Computed values

1. MgO(100) (clean surface), W atom (in F5W; bonded to 5 F, and to 2 O of the surface) of the adsorbed product of the step WF6 → WF5* + F*, 0.71 nm⁻² coverage: r²SCAN ΔSCF on r²SCAN+rVV10 geometries (remark: not checked against measurements; the product may have lower forms; less sure for a transition metal in a compound) W 4f7/2 CLS in the initial-state approximation, relative to W bonded to 6 F in an isolated WF6 molecule -3.37 eV
2. (101)-oriented α-cristobalite SiO2 with a single-silanol surface concentration of 4.9 × 10¹⁴ cm⁻², W atom (in Cl3HW; bonded to H and 3 Cl, and to 2 O of the surface) of the adsorbed product of the step O-WCl4* + AlHMe2 → O-WHCl3* + AlMe2Cl (earlier: WCl5 binds at O-H and loses Cl as HCl), 0.61 nm⁻² coverage: r²SCAN ΔSCF on r²SCAN+rVV10 geometries (remark: not checked against measurements; the product may have lower forms; about the mean of a spin-split line; less sure for a transition metal in a compound) W 4f7/2 CLS in the initial-state approximation, relative to W bonded to 6 F in an isolated WF6 molecule -3.55 eV